Q: What does MACE-MPA-0 (machine-learned potential) give for VMoTaO6 [P42nm] (remark: not the ground state)?
A: The volume is 11.7 Å^3/atom.

Q: What does PET-OMAD-S (machine-learned potential) give for ScGa3Al2N6 [P-4m2]?
A: The elastic constant C44 is 86.80 GPa, the ν (Hill average) is 0.307, the v_L (polycrystal) is 7.743 km s⁻¹, the transverse elastic wave velocity in the polycrystal is 4.087 km s⁻¹ and the elastic-constant Debye temperature T_D is 602.4 K.